Computed values

Q: What does SG4 give for Hg₂ZnSeTe₂ in Imm2, No. 44?
A: The lowest optical phonon at the zone centre (negative if imaginary) is 17.45 cm⁻¹.

Q: What does HSE06 give for ZnIn₂S₂Se₂ in P1, No. 1 (under 6 GPa)?
A: The volume is 22.9 Å³ per atom.

Task: estimate the LDA result for Cd₂MgSTe₂ in I-4m2, No. 119.
Answer: lowest optical phonon at the zone centre (negative if imaginary) 35.10 cm⁻¹

Task: estimate the WC result for MnFeIrSn in Pmmm.
Answer: magnetic moment 1.39 μB per atom

Task: estimate the HSE06 result for VCo₃Zn₂ in P4/mmm, No. 123.
Answer: density of states within about 0.2 eV of the Fermi level 0.310 states/eV per atom

Q: What does PBEsol give for Ca4PNBr2 in P2/m?
A: The volume is 23.0 Å³ per atom.

Task: estimate the vdW-DF2 result for Hf₂NbTe₂ in I4/mmm, No. 139.
Answer: density of states within about 0.2 eV of the Fermi level 0.577 states/eV per atom

Q: What does G0W0+BSE give for LiAlSe₂ in I-42d, No. 122?
A: The refractive index at 589 nm with excitons is 2.334.

Q: What does HSE06 give for MgSnSe2 in P-3m1 (on the lattice of MgGeSe2)?
A: The calculated band gap is 0.37 eV.

Q: What does PBEsol give for Ag₃NO₃S in R3c, No. 161?
A: The bulk modulus is 45 GPa.

Q: What does HSE06 give for BeHgZn₂S₄ in R3m, No. 160?
A: The formation energy is -0.76 eV per atom.

Task: estimate the r2SCAN result for Pb2Sn2SeS2Te in Cm (remark: doubtful).
Answer: hole mass (harmonic mean over directions) 0.127 m_e